[rev-vdW-DF2] monoclinic PdNb2Te5Se (space group No. 8): density of states within about 0.4 eV of the Fermi level = 0.309 states/eV per atom